r2SCAN+rVV10 run on film of Pt (111) (Fm-3m) on ScPd3 (111) (Pm-3m) finished: work of separation = 4.26 J/m², shortest distance across = 2.77 Å, contact potential = 1.32 eV